First-principles data

At the ωB97M-V//ωB97X-D3(BJ) level, the gas-phase acac-for-silyl exchange Pt(acac)2 + SiH2Cl2 → Pt(SiHCl2)(acac) + Hacac (Hacac: acetylacetone (enol), acac: acetylacetonate) (remark: not checked against measurements) shows a singlet TS enthalpy at 298 K with respect to the isolated reactants (step 2 of 2) of 39.7 kJ mol⁻¹.
According to PW6B95-D3(BJ)//ωB97X-D3(BJ), the gas-phase ligand-exchange reaction InF3 + SiCl4 → InClF2 + SiCl3F (remark: not checked against measurements; part of the path wasn't followed, so the barrier may be higher) has an activation enthalpy ΔH‡ at 298 K relative to separated reactants (singlet pathway) of -25.7 kJ mol⁻¹.
At the PBE0-D3(BJ)//ωB97X-D3(BJ) level, the gas-phase reaction between Mo(N(CH3)2)4 and Si2H6 that forms MoH(N(CH3)2)3 and CH3N(CH3)SiH2SiH3 (remark: not checked against measurements) shows an enthalpy of the activated complex at 298 K relative to the separated-reactant asymptote (triplet route, elementary step 1 of 2) of 36.3 kJ mol⁻¹.
At the PBE0-D3(BJ)//ωB97X-D3(BJ) level, the oxidative addition Ni(CO)3(g) + PH3(g) → NiH(PH2)(CO)3(g) (remark: the same calculation in ωB97M-V missed its lab check on activation energies; a far lower saddle may exist) shows a singlet TS enthalpy at 298 K with respect to the isolated reactants (step 2 of 2) of 98.8 kJ mol⁻¹.